Calculations on ZrPCl [P3m1] (with +0.8% equibiaxial strain applied parallel to (0001)) with LDA yield a computed widest gap near the Fermi level of 1.728 eV and a computed gap between filled and empty levels of 1.728 eV.